crystal, symmetry, system, method, remark, result
Tl6WO12, R-3, -, HSE, -, atomic volume 13 A^3/atom
MgCdSi2P4, I-4, "bands: hse06, direction: fastest, kelvin: 300, field: 100, length: 50, height: 0.19", "ensemble Monte Carlo (on r2SCAN's valleys corrected by HSE06, with an input set by hand)", with an input chosen by hand, μ_e along the field (Monte Carlo) 530 cm²/Vs